Computed values

When orthorhombic CaTiO3 (Pnma) (bands: hse06, direction: fastest, kelvin: 300, field: 100, length: 50) is calculated with ensemble Monte Carlo (on r2SCAN's valleys corrected by HSE06) (remark: with imaginary phonons left out), the electron v$_d$ (100 kV/cm) is 0.52 10⁷ cm/s, the average electron energy at 100 kV/cm is 0.049 eV, the electron v$_{avg}$ from x = 0 to 50 nm under an applied field of 100 kV/cm is 0.50 10⁷ cm/s and the Monte Carlo electron mobility along the field is 77 cm²/(V s).